CaThI2Br4 (C2) was studied in r2SCAN+D4, where its ΔH_mix relative to CaThI6 (C2/m) and CaThBr6 (C2/m) equals -1.738 meV/atom.